[HSE06+D3] Bi4Te5 [R3m]: cell volume per atom = 32.7 Å^3/atom
[r²SCAN] Cu4HfO4 [Pcca]: calculated density = 7.21 g cm⁻³, energy above the convex hull of competing phases = 79 meV/atom, E_coh per atom = 5.23 eV/atom
[r²SCAN] FePdSi (iron palladium silicide) [No. 62], (111)-oriented surface: WF = 4.27 eV
[r2SCAN+U] FeScRuO5 (iron scandium ruthenium oxide) [No. 2]: calculated density = 5.22 g cm⁻³, energy above the convex hull of competing phases = 107 meV/atom
[r2SCAN+rVV10] Fe2NbSb (iron niobium antimonide) [No. 156]: cell volume per atom = 15.6 Å^3/atom
[r²SCAN] Ti12MnAl3 [P-6m2]: calculated density = 4.45 g cm⁻³, energy above the convex hull of competing phases = 29 meV/atom, E_coh per atom = 4.60 eV/atom, total density of states (TDOS) at EF = 0.62 per eV per atom
[r2SCAN+rVV10] Nb3As4 [I-43d]: calculated density = 7.94 g cm⁻³, energy above the convex hull of competing phases = 415 meV/atom, E_coh per atom = 4.98 eV/atom, total density of states (TDOS) at EF = 0.73 per eV per atom
[r²SCAN] CuNiF7 (copper nickel fluoride) [No. 15]: maximum on-site magnetic moment = 1.15 μ_B, magnetization = 0.00 T, FM stabilisation energy against the most favourable competing order = -31 meV per magnetic atom